First-principles data

Within VASP (PBEsol with hybrid band edges), GaAs with 10^18.5 beryllium dopant atoms per cubic centimetre, synthesized at 480 °C with the anion share set to 0.8 is found to have a log₁₀(p/cm⁻³) of 18.50, a log10 of the compensating charge density in e/cm³ of 15.07, a log10 of the solubility limit in cm⁻³ of 19.31 and a dopant supersaturation of -0.248 eV.

Within HSE06 defect energies with mass action, WS2 with 10^19.8 tantalum dopant atoms per cubic centimetre, synthesized at 1100 °C with the anion share set to 0.3 is found to have a log₁₀(p/cm⁻³) of 18.63 and a dopant supersaturation of -0.771 eV.